{"formula": "MgPt₂Ga", "sg": "#194", "case": "(112̄0) surface plane, 10.6 Å film", "xc": "HSE06", "WF [eV]": 4.6}
{"formula": "Ir₂ZnAl", "case": "(110) thin film, about 13 Å thick, with Co for the outermost Ir", "xc": "HSE06", "remark": "doubtful", "WF [eV]": 4.8}
{"formula": "RhCo₂", "sg": "#129", "case": "(100) surface plane, 6.5 Å film", "xc": "PBEsol", "WF [eV]": 4.6}
{"formula": "TiTaWAl", "case": "(110) film, about 12 Å thick, with Cu for the outermost Al", "xc": "SOGGA", "WF [eV]": 4.6}
{"formula": "Hf₂AlB₆", "case": "(101̄0) thin film, about 9 Å thick ({11-20} on the underlying hexagonal axes)", "xc": "PBEsol", "WF [eV]": 4.3}
{"formula": "L12 ZrPt₃", "case": "(111) surface plane, 4.6 Å film", "xc": "r2SCAN+D3(BJ)", "WF [eV]": 5.2}
{"formula": "WSSe", "case": "Sb substituting for W (next to 4 S and 2 Se) in a sheet, 25% Sb", "xc": "TASK", "remark": "doubtful", "WF [eV]": 5.2}
{"formula": "YFe₆Si₆", "sg": "#191", "case": "(101̄1) surface plane, 3.7 Å film", "xc": "r2SCAN", "WF [eV]": 4.6}